Calculated properties

DFT-r2SCAN gives CaCdHf₂O₆ in R3 a formation energy from the elements of -3.22 eV/atom. DFT-r2SCAN gives perovskite SrHfS3 in Pnma a formation energy from the elements of -2.09 eV/atom.